DFT results

| compound | symmetry | theory | remark | formation energy from the elements [eV per atom] |
|---|---|---|---|---|
| Ag2TaPO6 | P-1 | r2SCAN | - | -2.00 |
| CuHgInTe2S | P1 | MACE-MPA-0 (machine-learned potential) | - | -0.28 |
| TiPt2Se3Te3 | P3m1 | r2SCAN | doubtful: it includes the strain energy of another functional's geometry | -0.56 |
| AlIn3As2Sb2 | No. 35 | r2SCAN | - | -0.32 |